Simulation summary

Crystal & Space group & Functional & Cell volume per atom [A^3/atom] \\
\hline
rhombohedral RuTi$_3$Zr$_2$ & #166 & r²SCAN & 18.2 \\